Formula & Space group & Theory & Density [g/cm³] & Energy above competing phases [meV/atom] & States at Fermi level [per eV per atom] \\
\hline
NdScNi4 & F-43m & r²SCAN & 8.02 & 33 & 0.34 \\